Compound	Space group	Functional	Remark	Bulk modulus B0 [GPa]
Mn3FeAl6	Amm2, #38	PBEsol	-	152
Cs3Br2I	P-3m1	SevenNet-0 (machine-learned potential)	-	11
ZrCu3S4	I-42m, #121	PET-MAD-S 1.6 (machine-learned potential)	-	82
TaIrGe	F-43m, #216	PET-OMat-S (machine-learned potential)	-	203
In2HfN3	P-3m1, #164	PBEsol	doubtful: two programs disagree under PBEsol	109
Ta10ZrV	C2/m	PET-OMat-S (machine-learned potential)	-	170
Cr5Ta	P6/mmm, #191	HSE06	-	259
TaNbCN	P6_3mc, #186	MACE-MPA-0 (machine-learned potential)	-	331
ordered Hg0.5Zn0.5Se	I-42d, #122	PBEsol	-	58
LiLuSi2O6	R-3, #148	PBEsol	-	150
Cd2PbS2Te	Imm2, #44	PBEsol	doubtful: it relaxed to a cell whose proportions differ from the given one's by over 8%	29
LaTlSe2	R-3m, #166	SevenNet-l3i5 (machine-learned potential)	-	35